First-principles data

crystal	case	theory	remark	result
fluorinated (-111) facet of m-HfO2 carrying 18.3 F per square nanometre	ligand transfer F* + SiH4 → H* + SiH3F, which hands H to a top Hf atom (originally bonded to 5 F and 3 O), 1.31 nm² cell	RPBE//r2SCAN+rVV10	r2SCAN+rVV10 missed its lab check on barriers; the product has a lower form; the starting site has a lower form; the surface is metastable, as it has a lower form	overall barrier including desorption (largest rise from any state to a later one) 1.46 eV
outward diffusion of B at the Mo(111) surface	1.9 B atoms/nm², from its most stable site up to 2.15 Å deep to that on the surface	RPBE on rescaled rev-vdW-DF2 geometries	not checked against measurements; a host atom moved far off its site; a whole plane shifted sideways, so it may depend on the slab's size	overall energy barrier without zero-point correction 1.43 eV
Ru(10-10) with 6.5×10¹⁴ Cl/cm² on its terrace	etch step *RuO3 + *Cl → RuO3Cl(g) (the Ru is an adatom, and takes Cl from the terrace), 0.92 nm² cell	RPBE//r2SCAN+rVV10	not checked against measurements; a higher saddle may lie on the way; its electronic state is in doubt; r2SCAN+rVV10's magnetism here may be an artefact; the open-shell product is less sure	overall barrier including desorption (largest rise from any state to a later one) 2.95 eV